DFT results

[r2SCAN+SOC] ScAgGe (space group P6̄m2): N(E) within ~0.2 eV of EF = 0.246 states/eV per atom
[HISS] Cu7Zn2, (10-10) film, about 12 Å thick, with Au for the outermost Cu: N(E) within ~0.2 eV of EF = 0.215 states/eV per atom
[GGA-PBEsol] MnFe₄Ni(010) slab (space group Amm2), 4.2 Å thick (remark: doubtful): N(E) within ~0.2 eV of EF = 0.899 states/eV per atom, spin polarisation in the vicinity of the Fermi level = -29.37 %, largest on-site spin moment = 3.732 μB
[GGA-PBEsol] AuAg₄, film, in (101̄1) orientation,, approx. thickness: 10 Å, orientation: {733} (parent cubic basis), substitution: Li for outermost Ag: N(E) within ~0.2 eV of EF = 0.255 states/eV per atom
[GGA-PBEsol] ZrInSn(001) slab (space group Cmcm), 10.4 Å thick (remark: doubtful): N(E) within ~0.2 eV of EF = 0.468 states/eV per atom
[HSE] Co₄Cu (space group I4/m) (remark: doubtful: the run may have ended in a false, metastable or unconverged electronic or spin state): N(E) within ~0.2 eV of EF = 0.341 states/eV per atom, spin polarisation in the vicinity of the Fermi level = -39.71 %, largest on-site spin moment = 2.072 μB
[HSE] ZrAg2In (space group Fm-3m), (110) surface, 9.5 Å film: N(E) within ~0.2 eV of EF = 0.525 states/eV per atom
[MVS] Y3PTe2, (10-10) film, about 11 Å thick (on the ordered crystal's own axes), with Se for the outermost Te: N(E) within ~0.2 eV of EF = 0.504 states/eV per atom
[r²SCAN] Mg₃Y₂Sc(110) slab (space group P4/mmm), 10.4 Å thick: N(E) within ~0.2 eV of EF = 1.376 states/eV per atom
[DFT-LDA] TiNiGeSi(100) slab (space group Pmn2₁), 5.8 Å thick: N(E) within ~0.2 eV of EF = 0.818 states/eV per atom
[HISS] MnGaSn, film, in (001) orientation,, around 12 angstroms thick, outermost tin swapped out for indium: N(E) within ~0.2 eV of EF = 0.346 states/eV per atom, spin polarisation in the vicinity of the Fermi level = -12.23 %, largest on-site spin moment = 3.953 μB
[r2SCAN+SOC] Ta₃W₂Mo(112̄0) slab (space group P3m1), 4.6 Å thick: N(E) within ~0.2 eV of EF = 1.254 states/eV per atom
[r²SCAN] Rh5Ge2Si (space group Pbam), (100) surface, 8.1 Å film: N(E) within ~0.2 eV of EF = 0.755 states/eV per atom
[r²SCAN] Y₄Au₃Zn(110) slab (space group P4/mmm), 10.1 Å thick: N(E) within ~0.2 eV of EF = 0.734 states/eV per atom
[r²SCAN] Mg₂HfGa₅(100) slab (space group I4/mmm), 4.0 Å thick: N(E) within ~0.2 eV of EF = 0.616 states/eV per atom
[r²SCAN] PdAuSn₆Sb₂, film, in (100) orientation,, slab thickness of about 12 Å, surface indexed in the ordered cell: N(E) within ~0.2 eV of EF = 0.393 states/eV per atom
[r²SCAN] HfRuPtSi₂(100) slab (space group I4̄m2), 7.9 Å thick: N(E) within ~0.2 eV of EF = 0.547 states/eV per atom
[HSE] Zr2RhAu6 (space group C2/m), (001) surface, 18.7 Å film: N(E) within ~0.2 eV of EF = 0.345 states/eV per atom
[HSE] RuPd₂NiGe₂(100) slab (space group P4₂/nmc), 5.5 Å thick: N(E) within ~0.2 eV of EF = 0.316 states/eV per atom
[rVV10] Zr2TiMoSe8 (space group C2/m), sheet, 1 layer (remark: doubtful): N(E) within ~0.2 eV of EF = 0.583 states/eV per atom
[HSE] Ta₂WTiC₄(100) slab (space group I4̄m2), 6.6 Å thick: N(E) within ~0.2 eV of EF = 0.291 states/eV per atom
[r²SCAN] Ti₂V₂Ir(110) slab (space group I4/mmm), 8.6 Å thick: N(E) within ~0.2 eV of EF = 0.889 states/eV per atom
[HSEsol] Zr₂Si (space group P6̄2m): N(E) within ~0.2 eV of EF = 0.408 states/eV per atom
[HSE] Au₅Ag₆Ga, film, in (001) orientation,, approximately 12 Å in thickness, {110}-oriented in the parent tetragonal frame, cadmium in place of the outermost silver: N(E) within ~0.2 eV of EF = 0.254 states/eV per atom
[DFT-LDA] Mg₂ZrTi, film, in (110) orientation,, around 8 angstroms thick, outermost magnesium swapped out for silver: N(E) within ~0.2 eV of EF = 1.200 states/eV per atom, largest on-site spin moment = 0.000 μB
[MGGAC] CuAs₂Se (space group P3m1), free-standing 2D crystal, 2L: N(E) within ~0.2 eV of EF = 0.390 states/eV per atom
[r2SCAN+SOC] Sc₄HfCu₅(101) slab (space group P4/mmm), 9.4 Å thick: N(E) within ~0.2 eV of EF = 0.870 states/eV per atom
[optB86b-vdW] YbMn2Ge2 (space group I4/mmm), (100) surface, 7.8 Å film (remark: 4f moments left out): N(E) within ~0.2 eV of EF = 0.570 states/eV per atom, spin polarisation in the vicinity of the Fermi level = -26.37 %, largest on-site spin moment = 2.802 μB
[GGA-PBEsol] HT-TiPtGe(001) slab, 7.5 Å thick: N(E) within ~0.2 eV of EF = 0.956 states/eV per atom
[HSE] SrMg₄Ag₂(001) slab (space group P4₂/mnm), 11.4 Å thick (remark: doubtful): N(E) within ~0.2 eV of EF = 0.339 states/eV per atom
[HSE] UAsS(100) slab (space group I4/mmm), 5.7 Å thick: N(E) within ~0.2 eV of EF = 0.191 states/eV per atom, spin polarisation in the vicinity of the Fermi level = -7.64 %, largest on-site spin moment = 1.948 μB
[GGA-PBEsol] Pd2Sn4Sb (space group R-3m), (10-11) surface, 7.7 Å film: N(E) within ~0.2 eV of EF = 0.499 states/eV per atom